DFT results

According to rev-vdW-DF2, the reaction Ir(CH2CHCH2)3* → Ir(CH2CHCH2)2(CH2CHCH)* + H* on Ir(211) precovered with 2.2 CH2CHCH2 per nm² (1.82 nm² cell) has a C-H bond length in the transition state (breaking bond) of 1.56 Å, an imaginary frequency of the transition state (magnitude, rigid slab) of 757 cm-1, a transition-state net Bader charge of the adsorbate of -0.43 e and a change in forward activation energy on including zero-point energy of -0.11 eV.